First-principles data

compound & symmetry & system & method & median free path (heat carriers) [nm] & median speed (heat carriers) [km/s] & median lifetime (heat carriers) [ps] \\
\hline
tetragonal InCd$_{2}$CuS$_{4}$ & I-42m & at 300 K & r2SCAN & 180 & 2.2 & 78 \\
rhombohedral Ni$_{2}$SrTeO$_{6}$ & R3 & at 300 K & r²SCAN+U & 62 & 3.2 & 14 \\
ordered spinel Fe$_{5}$LiO$_{8}$ & - & at 300 K & r²SCAN+U & 140 & 4.2 & 31 \\
Mn$_{2}$SiO$_{4}$ olivine & - & at 300 K & r²SCAN+U & 23 & 3.3 & 6.1 \\
Al2BiSb & I-42d, #122 & absolute temperature 600 K & r²SCAN+rVV10 & 140 & 2.0 & 69 \\
rhombohedral Ni$_{2}$BiYO$_{6}$ & R3 & at 300 K & r²SCAN+U & 74 & 2.9 & 21 \\
orthorhombic Sn$_{2}$Rh & Cmce & at 600 K & r2SCAN & 14 & 2.2 & 4.6 \\
MnFeSi2O6 & C2/c & at 600 K & r²SCAN+U & 4.4 & 3.1 & 1.5 \\
monoclinic VP$_{4}$ & C2/c & at 300 K & r2SCAN & 69 & 4.1 & 16 \\
BiCrNbO6 & Cmm2 & at 600 K & r²SCAN+U & 4.9 & 2.6 & 1.7 \\
rhombohedral CrNiF$_{6}$ & R-3 & at 600 K & r²SCAN+U & 10 & 3.2 & 3.1 \\
orthorhombic RuMgO$_{4}$ & Pnc2 & at 600 K & r2SCAN & 11 & 3.7 & 2.4 \\
monoclinic W$_{2}$ZrO$_{8}$ & C2/m & at 300 K & r²SCAN+rVV10 & 15 & 2.3 & 6.9 \\
MgSeO4 & Cmce & at 300 K & r2SCAN & 7.1 & 3.0 & 2.3 \\
Ca3Ga2N4 & C2/m & at 600 K & r2SCAN & 20 & 3.8 & 4.5 \\
orthorhombic Mn$_{2}$LaSiN & Cmcm & at 300 K & r2SCAN & 70 & 3.0 & 21 \\
monoclinic Ti$_{3}$PbO$_{7}$ & P2$_{1}$/m & at 300 K & r2SCAN & 5.8 & 2.3 & 3.5 \\
BaCr(AsO4)2 & C2/m & at 300 K & r²SCAN+U & 3.6 & 2.5 & 1.5 \\
trigonal PdBiSbO$_{6}$ & P312 & at 600 K & r2SCAN & 10 & 2.3 & 5.5 \\
NaCl-type BaS & - & at 300 K & r²SCAN+rVV10 & 120 & 2.1 & 47 \\
tetragonal Ni$_{2}$B & I4/mcm & at 600 K & r2SCAN & 10 & 3.3 & 2.7 \\
monoclinic GaBa$_{2}$SbO & P2$_{1}$/m & at 300 K & r²SCAN+rVV10 & 27 & 1.8 & 13 \\
rhombohedral ZnCN$_{2}$ & R-3m & at 300 K & r2SCAN & 13 & 4.1 & 3.0 \\
layered NbLiO$_{2}$ & - & at 600 K & r2SCAN & 8.1 & 4.4 & 1.8 \\